First-principles data

compound, system, functional, remark, distance of the departing oxygen atom from the attacked lanthanum atom [Å], distance from the molecule-derived Cl to the attacked La site [Å], internuclear distance r from the transferred H to the Cl of the attacking molecule [Å], distance d(O–H) between the leaving and transferred atoms [Å]
glassy LaAlO3, "reaction La-O + HCl → La-Cl + H-O of one molecule with one La-O bond, at one 2.28 Å bond picked for a low transition state, with the attacked La bonded to 6 O, and the leaving O to 3 La at angles of 103° and 114° to the bond, in the product", r2SCAN+rVV10, a learned potential made the glass; other bonds change too; the molecule falls apart with no barrier; the attacked bond doesn't fully break, 2.49, 3.07, 2.64, 0.97